| Formula | Space group | Theory | Remark | Result |
|---|---|---|---|---|
| W3MoS5Se3 | P3m1, no. 156 | GFN1-xTB (tight binding) | doubtful: it relaxed to a cell whose proportions differ from the given one's by over 8%; without LO-TO splitting | highest Γ-point phonon frequency 423 cm-1 |
| Zn2BiSbO6 | R-3, no. 148 | PBEsol | - | elastic Debye temperature θ_D 390.6 K |